First-principles data

With r²SCAN+rVV10, we obtain for the reaction N-H* + SiCl4 → N-SiCl3* + HCl (first ligand exchange) on α-cristobalite SiO₂(101) surface with 4.9 NH₂/nm² (cell area 1.63 nm²) (remark: this method missed its lab check on barriers; the surface is metastable, as it has a lower form) an intrinsic activation energy (adsorbed state to transition state) of 0.28 eV, a barrier height measured from the separated reactants of -0.14 eV, a transition-state energy relative to the adsorbed products of 0.18 eV and an effective activation barrier E_eff (maximum height of any state above any preceding state, desorption included) of 0.33 eV.
With rev-vdW-DF2//r²SCAN+rVV10, we obtain for the reaction SiH2I2 → SiH2I* + I* (opening one of the surface's Si-Si bonds) on dimerized Si(100)-(2×1) surface saturated with one H atom per dimer atom (surface cell area 1.18 nm²) (remark: r2SCAN+rVV10 missed its lab check on barriers) a barrier height measured from the adsorbed state of 1.74 eV and an energy of the transition state with respect to the separated reactants of 1.35 eV.